Calculated properties

Within LDA on r²SCAN+rVV10 geometries, a free-standing (110) film of 6 cation layers cut from rutile (P42/mnm) TiO2 (2×1 cell, bare, doped with 1 Hf for Ti per 38 Å² cell, dopants in the second cation layer) (remark: not checked against measurements) is found to have a solution energy (taking up monoclinic HfO2 and giving off rutile TiO2) of 0.486 eV per Hf and a change in the vacuum level difference across the slab relative to the undoped slab (surface closer to the dopants minus surface farther away) of 0.27 eV.